DFT results

## O-deficient, La-doped monoclinic ZrO2 (P21/c), 6.25% of cation sites holding La and 1.56% of O sites empty for charge neutrality, Zr30La2O63 SQS supercell, one configuration, matched to the polar phase's (001) plane at +1% biaxial strain, own lowest-energy orientation
r2SCAN+rVV10 results
remark: not checked against measurements
ΔE relative to the polar Pca2_1 film: -10.4 meV per formula unit

## antipolar orthorhombic (Pbca) Hf0.5Zr0.5O2 doped with 3.12 cat.% Sr, charge-compensated by oxygen vacancies on 1.56% of the O sites, Zr16Hf15SrO63 SQS supercell, one configuration, matched to the polar phase's (001) plane at +2% biaxial strain, own lowest-energy orientation
PBEsol results
remark: not checked against measurements
ΔE relative to the polar Pca2_1 film: -25.7 meV per formula unit

## polar orthorhombic (Pca21) HfO2 with Ce on 12.5% of the cation sites, clamped to the polar phase's (111) plane at -2% biaxial strain, in its own lowest orientation, one quasi-random Hf28Ce4O64 cell
HSE06 on r2SCAN+rVV10 geometries results
remark: not checked against measurements
ΔE relative to the polar Pca2_1 film: -0.5 meV per formula unit

## polar orthorhombic (Pca21) ZrO2 with Sc on 12.5% of the cation sites and compensating vacancies on 3.12% of the O sites, clamped to the polar phase's (001) plane at +2% biaxial strain, in its own lowest orientation, one quasi-random Zr28Sc4O62 cell
r2SCAN results
remark: not checked against measurements; the polar phase is strongly distorted
ΔE relative to the polar Pca2_1 film: -13.6 meV per formula unit

## tetragonal (P42/nmc) HfO2 with La on 6.25% of the cation sites and compensating vacancies on 1.56% of the O sites, clamped to the polar phase's (111) plane at +3% biaxial strain, in its own lowest orientation, one quasi-random Hf30La2O63 cell
HSE06 on r2SCAN+rVV10 geometries results
remark: the same calculation in r2SCAN+rVV10 missed its lab check; the tetragonal cell is distorted, and is tetragonal only on average
ΔE relative to the polar Pca2_1 film: -3.9 meV per formula unit

## O-deficient, Er-doped monoclinic HfO2 (P21/c), 6.25% of cation sites holding Er and 1.56% of O sites empty for charge neutrality, Hf30Er2O63 SQS supercell, one configuration, matched to the polar phase's (001) plane at 0% biaxial strain, own lowest-energy orientation
r2SCAN results
remark: not checked against measurements
ΔE relative to the polar Pca2_1 film: -41.6 meV per formula unit

## HfO2 (polar orthorhombic Pca2₁) doped with In on 6.25% of the cation sublattice and charge-balanced by vacancies on 1.56% of O sites, Hf30In2O63 SQS supercell, one configuration, matched to the polar phase's (111) plane at +2% biaxial strain, own lowest-energy orientation
LDA results
remark: not checked against measurements
ΔE relative to the polar Pca2_1 film: 0.0 meV per formula unit

## O-deficient monoclinic HfO2 (P21/c) with 3.12% of O sites vacant and uncompensated, pseudomorphic to the polar phase's (111) plane biaxially strained by 0%, adopting its own minimum-energy orientation, Hf32O62 cell
PBEsol results
remark: not checked against measurements; the monoclinic phase is strongly distorted
ΔE relative to the polar Pca2_1 film: 41.5 meV per formula unit